Computed values

Crystal & System & Method & Shortest bond from adsorbate Cl to surface Co [Å] & Shortest bond from adsorbate Cl to surface Si [Å] \\
\hline
atomic Cl adsorbed on Co/Si-terminated CoSi(100) precovered with 1.3 iPr-amd per nm² & 1.56 nm² cell, iPr-amd: N,N'-diisopropylacetamidinate & rev-vdW-DF2 & 2.30 & 2.47 \\